Simulation summary

1. ZrTi2S3Se3 (space group P3m1, No. 156), on the lattice of ZrSn2S3Se3: r²SCAN+SOC calculated minimum vertical band gap 0.201 eV
2. Sr2CdSe3 (space group Immm, No. 71): r²SCAN0 calculated minimum vertical band gap 3.321 eV
3. Cs2KZrOCl5 (space group I4mm, No. 107): GW (G₀W₀@HSE06) calculated minimum vertical band gap 6.975 eV
4. NaSnAlF6 (space group P1, No. 1): DD-r²SCANH calculated minimum vertical band gap 8.197 eV